ordered Sn0.5Si0.25Ge0.25O2 in Immm, no. 71, neutral vacant O site (next to 1 Si and 2 Sn), 24-atom cell, μ_i = μ_i(pure element) by PBE (remark: doubtful: it includes the strain energy of another functional's geometry) -> formation energy 3.50 eV
Al6Cu2Mo2Ta in Cm, no. 8, neutral Cu antisite on the Al site (next to 5 Al, 3 Cu, 2 Mo and 2 Ta), 33-atom cell, μ_i = μ_i(pure element) by AM05 (remark: doubtful: it includes the strain energy of another functional's geometry) -> formation energy 1.17 eV